First-principles data

compound & symmetry & functional & density ρ [g/cm^3] & mean nearest-neighbor separation [angstrom] & cell parameter a [angstrom] & cell length c [angstrom] & mean nearest-neighbour (NN) distance of silicon for a coordination number of 4 [angstrom] & mean nearest-neighbour (NN) distance of germanium for a coordination number of 4 [angstrom] \\
\hline
ordered Si$_{0.125}$Ge$_{0.875}$ & R3 & r2SCAN meta-GGA & 5.373 & 2.412 & 9.780 & 6.006 & 2.436 & 2.479 \\